{"compound": "SrAgZn2F8", "space_group": "No. 82", "method": "r2SCAN", "density of states effective mass for electrons [m₀]": 6.5, "conduction band effective density of states Nc at room temperature [cm^-3]": 4.1e+20, "separation between the lowest conduction band and the next one of the same spin [eV]": 4.00, "ΔE from CBM to opposite-spin CBM [eV]": 4.01, "hole effective mass mp* [m₀]": 9.3, "m*_DOS,h [m₀]": 9.9}
{"compound": "Cd2CoNpO6", "space_group": "No. 14", "method": "r2SCAN+U", "density of states effective mass for electrons [m₀]": 5.2, "conduction band effective density of states Nc at room temperature [cm^-3]": 3e+20, "separation between the lowest conduction band and the next one of the same spin [eV]": 0.00, "ΔE from CBM to opposite-spin CBM [eV]": 0.17, "hole effective mass mp* [m₀]": 2.7, "m*_DOS,h [m₀]": 1.6}
{"compound": "Na2TlVCl6", "space_group": "No. 1", "method": "r2SCAN+U+rVV10", "density of states effective mass for electrons [m₀]": 4.3, "conduction band effective density of states Nc at room temperature [cm^-3]": 2.2e+20, "separation between the lowest conduction band and the next one of the same spin [eV]": 1.34, "ΔE from CBM to opposite-spin CBM [eV]": 1.20, "hole effective mass mp* [m₀]": 3.0, "m*_DOS,h [m₀]": 2.4}
{"compound": "TlFeSe2", "space_group": "No. 12", "method": "r2SCAN+rVV10", "density of states effective mass for electrons [m₀]": 4.1, "conduction band effective density of states Nc at room temperature [cm^-3]": 2.1e+20, "separation between the lowest conduction band and the next one of the same spin [eV]": 0.00, "hole effective mass mp* [m₀]": 1.2, "m*_DOS,h [m₀]": 2.2, "NV (300 K) [cm^-3]": 8.1e+19}
{"compound": "B1 BaSe", "method": "r2SCAN+rVV10", "density of states effective mass for electrons [m₀]": 1.0, "conduction band effective density of states Nc at room temperature [cm^-3]": 2.6e+19, "energy of the next conduction band above the lowest one [eV]": 3.38, "hole effective mass mp* [m₀]": 0.78, "m*_DOS,h [m₀]": 2.3, "NV (300 K) [cm^-3]": 8.5e+19}
{"compound": "C4H6N10", "space_group": "No. 14", "method": "r2SCAN+rVV10", "density of states effective mass for electrons [m₀]": 7.1, "conduction band effective density of states Nc at room temperature [cm^-3]": 4.7e+20, "energy of the next conduction band above the lowest one [eV]": 0.00, "hole effective mass mp* [m₀]": 4.0, "m*_DOS,h [m₀]": 5.7, "NV (300 K) [cm^-3]": 3.4e+20}
{"compound": "KCaBO3", "space_group": "No. 194", "method": "r2SCAN", "density of states effective mass for electrons [m₀]": 0.58, "conduction band effective density of states Nc at room temperature [cm^-3]": 1.1e+19, "energy of the next conduction band above the lowest one [eV]": 1.90, "hole effective mass mp* [m₀]": 1.8, "m*_DOS,h [m₀]": 2.5, "NV (300 K) [cm^-3]": 9.9e+19}
{"compound": "KGaSn2F8", "space_group": "No. 2", "method": "r2SCAN", "density of states effective mass for electrons [m₀]": 1.1, "conduction band effective density of states Nc at room temperature [cm^-3]": 2.8e+19, "energy of the next conduction band above the lowest one [eV]": 1.19, "hole effective mass mp* [m₀]": 1.9, "m*_DOS,h [m₀]": 3.5, "NV (300 K) [cm^-3]": 1.6e+20}